## NaFeO3 in R-3
PBEsol+DMFT results
largest long-lived d-shell local moment in the paramagnetic state: 2.813 μB
highest instantaneous on-site magnetic moment of the d electrons: 3.086 μB

## vanadium(IV) oxide in Fmm2, same cell size and shape as TaO2
PBEsol+DMFT results
largest long-lived d-shell local moment in the paramagnetic state: 0.585 μB
highest instantaneous on-site magnetic moment of the d electrons: 1.626 μB
mass enhancement m*/m: 1.998

## MgMnRu2 in R-3m
PBEsol+DMFT results
largest long-lived d-shell local moment in the paramagnetic state: 2.696 μB
highest instantaneous on-site magnetic moment of the d electrons: 3.088 μB

## RhNi6Cu in P4/mmm
PBEsol+DMFT results
largest long-lived d-shell local moment in the paramagnetic state: 0.311 μB
highest instantaneous on-site magnetic moment of the d electrons: 1.223 μB
mass enhancement m*/m: 1.950

## NbPtS2Se2 in Pm, at a pressure of 4 GPa
PBEsol+DMFT results
largest long-lived d-shell local moment in the paramagnetic state: 0.156 μB
highest instantaneous on-site magnetic moment of the d electrons: 1.686 μB
mass enhancement m*/m: 1.065

## CoNi in Pm-3m
PBEsol+DMFT results
largest long-lived d-shell local moment in the paramagnetic state: 1.594 μB
highest instantaneous on-site magnetic moment of the d electrons: 1.848 μB

## CsNaLaRuO6 in F-43m
PBEsol+DMFT results
largest long-lived d-shell local moment in the paramagnetic state: 0.511 μB
highest instantaneous on-site magnetic moment of the d electrons: 1.763 μB
mass enhancement m*/m: 1.252

## MnFe2Pt2Co5 in P4/mmm
PBEsol+DMFT results
largest long-lived d-shell local moment in the paramagnetic state: 3.520 μB
highest instantaneous on-site magnetic moment of the d electrons: 3.690 μB

## Mo3Au5 in Cmmm, on the lattice of Cr3Au5
PBEsol+DMFT results
largest long-lived d-shell local moment in the paramagnetic state: 0.747 μB
highest instantaneous on-site magnetic moment of the d electrons: 2.030 μB
mass enhancement m*/m: 1.429

## Zr4VMo5Ir2 in Amm2, +3.6% shear deformation between [100] and [001]
PBEsol+DMFT results
largest long-lived d-shell local moment in the paramagnetic state: 0.199 μB
highest instantaneous on-site magnetic moment of the d electrons: 1.872 μB
mass enhancement m*/m: 1.082

## perovskite-type Mn4C in Pm-3m
PBEsol+DMFT results
largest long-lived d-shell local moment in the paramagnetic state: 2.569 μB
highest instantaneous on-site magnetic moment of the d electrons: 3.142 μB

## RuPd3Ge2Si2 in P4mm, +1.5% biaxial strain parallel to (001)
PBEsol+DMFT results
largest long-lived d-shell local moment in the paramagnetic state: 0.376 μB
highest instantaneous on-site magnetic moment of the d electrons: 1.476 μB
mass enhancement m*/m: 1.610